Calculated properties

Cu2GeS3 in Imm2, Bi substituting for S (next to 2 Cu and 2 Ge), 1 in 15; HSE06; density of states within about 0.4 eV of the Fermi level 0.101 states/eV per atom
Pd2SbTe3 in #147, Nb(Sb), site fraction 1/6; LAK; density of states within about 0.4 eV of the Fermi level 0.483 states/eV per atom
hafnium titanium vanadium silicide (HfTi2VSi8) in #1, Vac(Si)× (next to 2 Hf, 2 Si and 4 Ti), 36-atom supercell; HSE12; density of states within about 0.4 eV of the Fermi level 0.226 states/eV per atom
Sc2Pt5Ge in Pbam, Hf substituting for Sc, 1 in 8; r²SCAN+D3(BJ); density of states within about 0.4 eV of the Fermi level 0.542 states/eV per atom
Hf4AlC2Te in #187; revTPSS; density of states within about 0.4 eV of the Fermi level 0.269 states/eV per atom
hafnium titanium niobium silicide (Hf2TiNbSi8) in #21, V(Si)× (next to 2 Hf, 9 Si and 3 Ti), 36-atom supercell; r2SCAN; density of states within about 0.4 eV of the Fermi level 0.346 states/eV per atom
potassium lithium iridium oxide (KLi6IrO6) in #166; TPSS; density of states within about 0.4 eV of the Fermi level 0.287 states/eV per atom; spin polarisation near the Fermi level -85.52 %; largest spin moment on one atom 1.166 μB
CaPt4Au8 intermetallic in #12, Au(Pt)×, 26-atom supercell; r²SCAN+SOC; density of states within about 0.4 eV of the Fermi level 0.420 states/eV per atom
ordered W0.75Mo0.25Ru3 in #25, B(i)×, 32-atom supercell; rev-vdW-DF2; density of states within about 0.4 eV of the Fermi level 0.872 states/eV per atom
AuCu3 intermetallic in #194, Ni(Cu), site fraction 1/18; BEEF-vdW; density of states within about 0.4 eV of the Fermi level 0.340 states/eV per atom
Ca5Ga2Al in Fmmm; HSE12s; density of states within about 0.4 eV of the Fermi level 0.594 states/eV per atom
calcium palladium aluminum germanide (Ca2Pd3Al4Ge) in #115, Sr(Ca), site fraction 1/8; r²SCAN+rVV10+SOC; density of states within about 0.4 eV of the Fermi level 0.436 states/eV per atom
Sc4Pd2Al intermetallic in #166; v2-sregTM; density of states within about 0.4 eV of the Fermi level 0.873 states/eV per atom
calcium iron cobalt carbide (CaFeCoC2) in #119, Zr(Ca), site fraction 1/5; PBEsol; density of states within about 0.4 eV of the Fermi level 0.425 states/eV per atom
γ-Nb5Si3; PBEsol; density of states within about 0.4 eV of the Fermi level 0.705 states/eV per atom
iron boride (Fe3B4) in #71; r2SCAN; density of states within about 0.4 eV of the Fermi level 0.417 states/eV per atom; spin polarisation near the Fermi level -31.84 %; largest spin moment on one atom 1.842 μB